[RPBE + Boltzmann transport with electron-phonon scattering] Ca2N in R-3m (remark: the same calculation in r2SCAN missed its lab check on Hall coefficients for a constant mean free path; without dispersion, so weakly bound layers or chains may lie too far apart; so anisotropic that a polycrystal's value can lie far from the mean): ordinary low-field Hall coefficient R_H for B ∥ a at 295 K (negative for electrons) = -12.0 ×10⁻¹⁰ m³/C, ordinary Hall coefficient R_0 in the low-field limit (T = 295 K, H ∥ c, negative for electrons) = -4.93 ×10⁻¹⁰ m³/C, directionally averaged low-field Hall coefficient R_0 at T = 295 K = -9.65 ×10⁻¹⁰ m³/C, Hall mobility μ_H limited by electron-phonon scattering (T = 295 K, from orientationally averaged quantities) = 72 cm² V⁻¹ s⁻¹
[HSE06 + Boltzmann transport with a constant mean free path] CPbSc3 in #221, structure optimized with r2SCAN (remark: the same calculation in r2SCAN missed its lab check): ordinary Hall coefficient for ω_cτ ≪ 1 at 295 K (R_H < 0 for electrons) = -4.17 ×10⁻¹⁰ m³/C
[r²SCAN+SOC + Boltzmann transport with a constant mean free path] Cu4InMg in #216, structure optimized with r2SCAN (remark: the same calculation in r2SCAN missed its lab check; the mean Hall coefficient's sign depends on the scattering that is assumed): ordinary Hall coefficient for ω_cτ ≪ 1 at 295 K (R_H < 0 for electrons) = 0.733 ×10⁻¹⁰ m³/C
[LAK + Boltzmann transport with a constant relaxation time] Cu4Pd in #84, structure optimized with r2SCAN (remark: the same calculation in r2SCAN missed its lab check on Hall coefficients for a constant mean free path): ordinary low-field Hall coefficient R_H for B ∥ a at 295 K (negative for electrons) = -1.10 ×10⁻¹⁰ m³/C, ordinary Hall coefficient R_0 in the low-field limit (T = 295 K, H ∥ c, negative for electrons) = 0.261 ×10⁻¹⁰ m³/C, directionally averaged low-field Hall coefficient R_0 at T = 295 K = -0.644 ×10⁻¹⁰ m³/C
[r²SCAN + Boltzmann transport with a constant relaxation time] potassium (K) in #63, crystal structure from r²SCAN, cell edges a, b, c in order of increasing length (remark: this method missed its lab check on Hall coefficients for a constant mean free path; in the main functional it relaxed into a higher symmetry): ordinary low-field Hall coefficient R_H for B ∥ a at 295 K (negative for electrons) = -4.89 ×10⁻¹⁰ m³/C, ordinary R_H (B ∥ b, B → 0, 295 K) = -4.87 ×10⁻¹⁰ m³/C, ordinary Hall coefficient R_0 in the low-field limit (T = 295 K, H ∥ c, negative for electrons) = -4.79 ×10⁻¹⁰ m³/C, directionally averaged low-field Hall coefficient R_0 at T = 295 K = -4.85 ×10⁻¹⁰ m³/C
[PBEsol + Boltzmann transport with a constant mean free path] CoGa8Y2 in #123, structure optimized with r2SCAN (remark: the same calculation in r2SCAN missed its lab check; so anisotropic that a polycrystal's value can lie far from the mean): ordinary low-field Hall coefficient R_H for B ∥ a at 295 K (negative for electrons) = -2.86 ×10⁻¹⁰ m³/C, ordinary Hall coefficient R_0 in the low-field limit (T = 295 K, H ∥ c, negative for electrons) = -3.11 ×10⁻¹⁰ m³/C, directionally averaged low-field Hall coefficient R_0 at T = 295 K = -2.94 ×10⁻¹⁰ m³/C
[LAK + Boltzmann transport with a constant relaxation time] PRuTa in #62, r2SCAN-relaxed structure, b < a < c (remark: the same calculation in r2SCAN missed its lab check on Hall coefficients for a constant mean free path; a component's sign depends on the scattering that is assumed; so anisotropic that a polycrystal's value can lie far from the mean): ordinary low-field Hall coefficient R_H for B ∥ a at 295 K (negative for electrons) = -2.00 ×10⁻¹⁰ m³/C, ordinary R_H (B ∥ b, B → 0, 295 K) = -8.62 ×10⁻¹⁰ m³/C, ordinary Hall coefficient R_0 in the low-field limit (T = 295 K, H ∥ c, negative for electrons) = -14.3 ×10⁻¹⁰ m³/C, directionally averaged low-field Hall coefficient R_0 at T = 295 K = -8.29 ×10⁻¹⁰ m³/C
[PBEsol + Boltzmann transport with a constant mean free path] AuPb3 in #121, structure optimized with r2SCAN (remark: the same calculation in r2SCAN missed its lab check; a component's sign depends on the scattering that is assumed): ordinary low-field Hall coefficient R_H for B ∥ a at 295 K (negative for electrons) = 0.995 ×10⁻¹⁰ m³/C, ordinary Hall coefficient R_0 in the low-field limit (T = 295 K, H ∥ c, negative for electrons) = 0.068 ×10⁻¹⁰ m³/C, directionally averaged low-field Hall coefficient R_0 at T = 295 K = 0.686 ×10⁻¹⁰ m³/C
[r²SCAN+SOC + Boltzmann transport with a constant relaxation time] C14 Laves phase Re2Zr, structure optimized with r2SCAN (remark: the same calculation in r2SCAN missed its lab check on Hall coefficients for a constant mean free path): ordinary low-field Hall coefficient R_H for B ∥ a at 295 K (negative for electrons) = -0.907 ×10⁻¹⁰ m³/C, ordinary Hall coefficient R_0 in the low-field limit (T = 295 K, H ∥ c, negative for electrons) = 1.89 ×10⁻¹⁰ m³/C, directionally averaged low-field Hall coefficient R_0 at T = 295 K = 0.027 ×10⁻¹⁰ m³/C
[r²SCAN+SOC + Boltzmann transport with a constant relaxation time] AsCoHf in #62, r2SCAN-relaxed structure, b < a < c (remark: the same calculation in r2SCAN missed its lab check on Hall coefficients for a constant mean free path; its Fermi surface is small, so slight doping could change this greatly): ordinary low-field Hall coefficient R_H for B ∥ a at 295 K (negative for electrons) = -265 ×10⁻¹⁰ m³/C, ordinary R_H (B ∥ b, B → 0, 295 K) = -2.86 ×10⁻¹⁰ m³/C, ordinary Hall coefficient R_0 in the low-field limit (T = 295 K, H ∥ c, negative for electrons) = 236 ×10⁻¹⁰ m³/C, directionally averaged low-field Hall coefficient R_0 at T = 295 K = -10.8 ×10⁻¹⁰ m³/C
[HSE06 + Boltzmann transport with a constant mean free path] ScZn2 in #194, structure optimized with r2SCAN (remark: the same calculation in r2SCAN missed its lab check): ordinary low-field Hall coefficient R_H for B ∥ a at 295 K (negative for electrons) = -1.12 ×10⁻¹⁰ m³/C, ordinary Hall coefficient R_0 in the low-field limit (T = 295 K, H ∥ c, negative for electrons) = -2.44 ×10⁻¹⁰ m³/C, directionally averaged low-field Hall coefficient R_0 at T = 295 K = -1.56 ×10⁻¹⁰ m³/C
[r²SCAN+SOC + Boltzmann transport with a constant mean free path] Al2NNb3 in #213, structure optimized with r2SCAN (remark: the same calculation in r2SCAN missed its lab check): ordinary Hall coefficient for ω_cτ ≪ 1 at 295 K (R_H < 0 for electrons) = 14.6 ×10⁻¹⁰ m³/C
[r²SCAN + Boltzmann transport with a constant mean free path] GeLiZn in #187, structure optimized with r2SCAN (remark: this method missed its lab check; so anisotropic that a polycrystal's value can lie far from the mean): ordinary low-field Hall coefficient R_H for B ∥ a at 295 K (negative for electrons) = 10.6 ×10⁻¹⁰ m³/C, ordinary Hall coefficient R_0 in the low-field limit (T = 295 K, H ∥ c, negative for electrons) = 4.95 ×10⁻¹⁰ m³/C, directionally averaged low-field Hall coefficient R_0 at T = 295 K = 8.70 ×10⁻¹⁰ m³/C
[PBEsol + Boltzmann transport with a constant mean free path] Au2Ga2Sr in #129, structure optimized with r2SCAN (remark: the same calculation in r2SCAN missed its lab check; the mean Hall coefficient's sign depends on the scattering that is assumed; so anisotropic that a polycrystal's value can lie far from the mean): ordinary low-field Hall coefficient R_H for B ∥ a at 295 K (negative for electrons) = 0.468 ×10⁻¹⁰ m³/C, ordinary Hall coefficient R_0 in the low-field limit (T = 295 K, H ∥ c, negative for electrons) = 0.139 ×10⁻¹⁰ m³/C, directionally averaged low-field Hall coefficient R_0 at T = 295 K = 0.358 ×10⁻¹⁰ m³/C
[r²SCAN + Boltzmann transport with a constant mean free path] D024 Pd3Zr in #194, structure optimized with r2SCAN (remark: this method missed its lab check; a component's sign depends on the scattering that is assumed): ordinary low-field Hall coefficient R_H for B ∥ a at 295 K (negative for electrons) = -1.47 ×10⁻¹⁰ m³/C, ordinary Hall coefficient R_0 in the low-field limit (T = 295 K, H ∥ c, negative for electrons) = 17.0 ×10⁻¹⁰ m³/C, directionally averaged low-field Hall coefficient R_0 at T = 295 K = 4.68 ×10⁻¹⁰ m³/C
[HSE06 + Boltzmann transport with a constant relaxation time] CaPd2Si2 in #139, structure optimized with r2SCAN (remark: the same calculation in r2SCAN missed its lab check on Hall coefficients for a constant mean free path; a component's sign depends on the scattering that is assumed): ordinary low-field Hall coefficient R_H for B ∥ a at 295 K (negative for electrons) = 0.936 ×10⁻¹⁰ m³/C, ordinary Hall coefficient R_0 in the low-field limit (T = 295 K, H ∥ c, negative for electrons) = 0.004 ×10⁻¹⁰ m³/C, directionally averaged low-field Hall coefficient R_0 at T = 295 K = 0.625 ×10⁻¹⁰ m³/C